Computed values

W2Co3Ni3 (10-10) surface (space group R32, #155), 3.9 Å film by WC (remark: doubtful: it includes the strain energy of another functional's geometry) → surface energy 3.31 J/m²
SrAg2GeS3Se (space group P1, #1), As-on-S substitution (site 3 of 3), 1 in 12 by DFT-PBEsol → substitution energy 1.42 eV
L21 ThAu2In (1 1 0) surface, 5.0 Å film by r²SCAN+SOC (remark: doubtful: it includes the strain energy of another functional's geometry) → surface energy 1.02 J/m²
Ta5Si3 (space group Fmmm, #69), Pd-on-Si substitution (9-fold site), 1 in 12 by DFT-PBEsol → density of states within about 0.4 eV of the Fermi level 0.336 states/eV per atom
LaPd5Ag2 (1 0 0) surface (space group I4/mmm, #139), 10.4 Å film by DFT-r2SCAN → surface energy 1.31 J/m²
Pd7GaAs2 (space group I4/mmm, #139) by MS1 → density of states within about 0.4 eV of the Fermi level 0.339 states/eV per atom
CuAlO2 (space group Cmcm) by LAK → calculated band gap 2.40 eV
Cs4Au2HCl (space group P2/m, #10) by DFT-PBEsol → calculated widest gap near the Fermi level 1.945 eV, calculated gap between filled and empty levels 1.945 eV
spinel ZnGa2O4 (space group Fd-3m), Re substituting for Zn, 1 in 4 by DFT-HSE06 → calculated widest gap near the Fermi level 3.224 eV, calculated gap between filled and empty levels 0.000 eV
HgZnSe2 (space group Pmn2_1, #31) by Stillinger-Weber (force field) → shear modulus (Hill average) 22.98 GPa, Young's modulus (Hill average) 61.01 GPa, Poisson's ratio (Hill average) 0.328, longitudinal speed of sound in a polycrystal 3.591 km/s, transverse speed of sound in a polycrystal 1.818 km/s, elastic Debye temperature 206.6 K
HgP2 (space group P43212), (001) surface, 19.6 Å film by DFT-r2SCAN → calculated band gap 1.49 eV
Ca5Ag2Al (space group Fmmm, #69), neutral antisite Ag on the Al sublattice, 32-atom cell, from the pure elements by r²SCAN+SOC (remark: doubtful: it includes the strain energy of another functional's geometry) → defect formation energy -0.01 eV